{"formula": "ZrBa₂Se₄", "sg": "P2₁/m", "xc": "r²SCAN+rVV10", "E_hull [meV per atom]": 96, "atomisation energy per atom [eV per atom]": 5.03, "mass per unit volume [g/cm³]": 4.88}